DFT results

formula & functional & remark & ΔE$_{form}$ with H$_{2}$O, CH$_{4}$ and H$_{2}$ gases as the energy reference [eV] \\
\hline
HCOO on Ru(10$\bar{1}$1) & rev-vdW-DF2 & this method missed its lab check & 0.52 \\